Simulation summary

We ran r²SCAN+rVV10 on a surface N atom (bonded to 3 Ga, and to C of the adsorbate; 0.1 Å above the adsorbate-free surface's top heavy atom) beside reacted hexafluoroacetylacetone (enol) (split into C5HF6O2 (on Ga and N) and H (on N)) on bare GaN(10-10) (coverage 1.01 per nm²) (remark: other products may be lower) and found that its N–Ga bond length is 1.98 Å and its length of the N-C bond to the adsorbed species is 1.53 Å.